r2SCAN run on NaSrTa2O6F in #74 finished: B_0 = 149 GPa
the Wannier-Mott model (on r2SCAN's masses and permittivity) run on KGaTe2 in #122 (remark: by the Wannier-Mott model) finished: calculated exciton binding energy included in the optical gap = 0.07 eV
r2SCAN run on Fe3InSn2(0001) slab in #191 finished: surface energy = 1.17 J/m²
r2SCAN+rVV10 run on Mg2In2Te5 in #164 finished: volume = 32.3 A^3/atom
r2SCAN run on Y2GeS in #141 finished: fraction of the positive contribution to thermal expansion canceled by modes with negative Grüneisen parameters at 300 K (r2SCAN) = 0.00 %, r2SCAN full-QHA average linear CTE at 300 K = 11.4 ppm/K, r2SCAN-calculated strength of the thermoelastic relaxation at 300 K = 14.83 parts per thousand
HSE06 run on ordered SnSe0.5S0.5 in #26 finished: calculated minimum direct band gap = 1.38 eV
r2SCAN run on Mg2Cu3Ge in P63/mmc finished: magnetic moment per atom = 0.00 μ_B/atom
Boltzmann equation in r2SCAN+rVV10 run on MgCd2Te3 in #9 finished: max-to-min anisotropy ratio of the phonon thermal conductivity at 300 K from r²SCAN BTE calculations = 1.12, r2SCAN BTE phonon thermal conductivity κ_ph in the direction of poorest heat conduction at 300 K = 3.30 W/mK, average phonon broadening relative to mode frequency at 300 K from the BTE with the r2SCAN functional = 1.78 %, isotropically averaged lattice contribution to the thermal conductivity at 300 K (vdW-corrected r2SCAN) = 3.48 W/mK